Simulation summary

Within DFT-r2SCAN, a neutral Ga vacancy in VFeCoGa (space group F-43m) (32-atom cell, from the pure elements) (remark: doubtful) is found to have a defect formation energy of 2.97 eV.
Within AM05, neutral V_{Rb} in Rb₂NiF₄ (space group I4/mmm) (28-atom cell, chemical potentials of the pure elements) (remark: doubtful: it includes the strain energy of another functional's geometry) is found to have a defect formation energy of 4.12 eV.
Neutral V_{Sr} in BaSrSi (space group Pnma) (24-atom cell, chemical potentials of the pure elements) was studied in DFT-HSE06 (remark: doubtful: it includes the strain energy of another functional's geometry), where its defect formation energy equals 2.54 eV.
Within DFT-PBEsol, neutral V_{Ga} (site 2 of 2) in InGa₂AlP₄ (space group P1) (48-atom cell, chemical potentials of the pure elements) (remark: doubtful) is found to have a defect formation energy of 4.42 eV.
Neutral Al_{Mg} in MgAl₂Se₄ (space group I4̄) (56-atom cell, chemical potentials of the pure elements) was studied in r²SCAN+D4 (remark: doubtful: it includes the strain energy of another functional's geometry), where its defect formation energy equals 2.89 eV.
A neutral Al-on-Sb antisite (6-fold site) in In5AlAs3Sb3 (space group Amm2) (24-atom cell, from the pure elements) was studied in PET-OMat-S (machine-learned potential), where its defect formation energy equals 0.65 eV.
Neutral Sbᵢ in HfMoSb₄ (space group Cm) (48-atom cell, chemical potentials of the pure elements) was studied in DFT-HSE06, where its defect formation energy equals 4.48 eV.
A neutral Sb vacancy in InSbGeTe4 (space group R3m) (28-atom cell, from the pure elements) was studied in r²SCAN+rVV10, where its defect formation energy equals 1.45 eV.
Neutral V_{W} in WSiC₂ (space group R3m) (28-atom cell, chemical potentials of the pure elements) was studied in LAK (remark: doubtful: it includes the strain energy of another functional's geometry), where its defect formation energy equals 1.76 eV.
A neutral Ni-on-Au antisite in Mg2NiAu4 (space group I4/mmm) (28-atom cell, from the pure elements) was studied in DFT-r2SCAN, where its defect formation energy equals 0.70 eV.
Within DFT-HSE06, neutral V_{Sn} in ZrSnS₃Se (space group Imm2) (24-atom cell, chemical potentials of the pure elements) (remark: doubtful: it includes the strain energy of another functional's geometry) is found to have a defect formation energy of 3.09 eV.
A neutral N vacancy (next to 1 Al, 4 Sc and 1 Y) in Y3Sc4AlN8 (space group P2) (32-atom cell, from the pure elements) was studied in PET-OMat-S+D3(BJ) (machine-learned potential), where its defect formation energy equals 3.62 eV.
Neutral Liᵢ in CaSnN₂ (space group R3̄m) (28-atom cell, chemical potentials of the pure elements) was studied in PBEsol+D3(BJ) (remark: doubtful: it includes the strain energy of another functional's geometry), where its defect formation energy equals 2.71 eV.
Neutral V_{Br} (site 2 of 2) in Ag₄Br₃I (space group I4̄2m) (32-atom cell, chemical potentials of the pure elements) was studied in DFT-r2SCAN, where its defect formation energy equals 2.71 eV.
Within SOGGA, a neutral Sb vacancy (site 2 of 2) in In5AsSb4 (space group C2/m) (30-atom cell, from the pure elements) (remark: doubtful: it includes the strain energy of another functional's geometry) is found to have a defect formation energy of 0.79 eV.
A neutral O interstitial in In2Ga2P3As (space group Amm2) (32-atom cell, from the pure elements) was studied in MACE-MPA-0 (machine-learned potential), where its defect formation energy equals -1.51 eV.
Neutral V_{Sn} (3-fold site) in KNaSn₂Cl₆ (space group R3) (30-atom cell, chemical potentials of the pure elements) was studied in DFT-r2SCAN, where its defect formation energy equals 1.27 eV.
Within SCAN, a neutral Al-on-Co antisite in CoAl5 (space group I4/mcm) (24-atom cell, Co-rich) (remark: doubtful: it includes the strain energy of another functional's geometry) is found to have a defect formation energy of 3.32 eV.
Within DFT-PBEsol, a neutral H interstitial in ZnBi2MnO6 (space group R3) (30-atom cell, from the pure elements) is found to have a defect formation energy of 0.49 eV.
Within DFT-PBEsol, neutral Gaᵢ in Sr₄Zn₃Ga (space group Pmm2) (32-atom cell, chemical potentials of the pure elements) is found to have a defect formation energy of 0.16 eV.
Within vdW-DF-cx, neutral V_{O} (site 4 of 5) in ZnFePO₅ (space group P1̄) (32-atom cell, chemical potentials of the pure elements) (remark: doubtful: it includes the strain energy of another functional's geometry) is found to have a defect formation energy of 3.86 eV.
Neutral V_{Ca} in SrCaGa₄ (space group F4̄3m) (48-atom cell, chemical potentials of the pure elements) was studied in optB88-vdW (remark: doubtful: it includes the strain energy of another functional's geometry), where its defect formation energy equals 1.42 eV.
Within DFT-r2SCAN, neutral Mo_{Hf} in Hf₂Mo₄CN₅ (space group C2) (36-atom cell, chemical potentials of the pure elements) (remark: doubtful) is found to have a defect formation energy of 1.67 eV.
Neutral V_{Zn} in LaPd₄Zn (space group Cmmm) (36-atom cell, chemical potentials of the pure elements) was studied in DFT-HSE06 (remark: doubtful: it includes the strain energy of another functional's geometry), where its defect formation energy equals 2.33 eV.
Within r²SCAN+SOC, neutral Hᵢ in Hf₉In₂Al (space group P4/mmm) (24-atom cell, chemical potentials of the pure elements) (remark: doubtful: it includes the strain energy of another functional's geometry) is found to have a defect formation energy of -0.69 eV.
Within DFT-PBEsol, neutral Nb_{V} in NbV₂ (space group Fd3̄m) (Nb-rich limit, 24-atom supercell) is found to have a defect formation energy of 0.33 eV.
Within MACE-MPA-0 (machine-learned potential), neutral V_{Sr} (9-fold site) in Sr₃InO (space group Pmma) (30-atom cell, chemical potentials of the pure elements) is found to have a defect formation energy of 1.96 eV.
Neutral V_{Si} (site 2 of 3) in Fe₄AlSi₃ (space group P4/mmm) (32-atom cell, chemical potentials of the pure elements) was studied in DFT-HSE06 (remark: doubtful: it includes the strain energy of another functional's geometry), where its defect formation energy equals 5.27 eV.
Within rVV10, neutral Oᵢ in Ge₃Sb₂Se₃Te₃ (space group P1) (33-atom cell, chemical potentials of the pure elements) is found to have a defect formation energy of -0.68 eV.
Within optB88-vdW, neutral V_{Pb} (site 2 of 2) in Pb₃Zr₂TiO₉ (space group Amm2) (30-atom cell, chemical potentials of the pure elements) (remark: doubtful: it includes the strain energy of another functional's geometry) is found to have a defect formation energy of 4.98 eV.
Within DFT-HSE06, a neutral Ge vacancy in GeSi2C2Sn (space group P63mc) (36-atom cell, from the pure elements) (remark: doubtful: it includes the strain energy of another functional's geometry) is found to have a defect formation energy of 0.65 eV.
Within SevenNet-0 (machine-learned potential), neutral V_{Cu} in Zr₄PtCu (space group P4/mmm) (24-atom cell, chemical potentials of the pure elements) is found to have a defect formation energy of 1.14 eV.